Calculated properties

Q: What does r2SCAN give for InRuY$_4$ (F$\bar{4}$3m)?
A: The mean Bader basin volume (Y) is 21.1 Å³, the mean Bader basin volume (Ru) is 36.8 Å³ and the mean Bader basin volume (In) is 36.9 Å³.